First-principles data

[r²SCAN+U] NiIn(BO3)2 in P-1: single-crystal elastic constant C45 = -0.2 GPa, single-crystal elastic constant C46 = -6.2 GPa, single-crystal elastic constant C56 = -21.8 GPa
[r2SCAN] LaMg3Rh in P21/m: single-crystal elastic constant C46 = 7.6 GPa
[r2SCAN] Ag2MgZr2F14 in C2/m: single-crystal elastic constant C11 = 155 GPa, single-crystal elastic constant C12 = 30.3 GPa, single-crystal elastic constant C13 = 56.3 GPa, single-crystal elastic constant C22 = 203 GPa, single-crystal elastic constant C23 = 54.2 GPa, single-crystal elastic constant C33 = 96.9 GPa
[r2SCAN] BaTeF6 in P21/c: single-crystal elastic constant C44 = 26.7 GPa, single-crystal elastic constant C55 = 16.6 GPa, single-crystal elastic constant C66 = 16.5 GPa, single-crystal elastic constant C15 = 4.2 GPa, single-crystal elastic constant C25 = -1.0 GPa, single-crystal elastic constant C35 = 2.3 GPa